Calculations on Ag4Fe12Mg12Nd (space group R3m) with PBE yield an E_form of 0.20 eV/atom. Calculations on ordered Sn0.75Ge0.25O (space group Cm) with LAK (remark: doubtful: it includes the strain energy of another functional's geometry) yield an E_form of -1.23 eV/atom.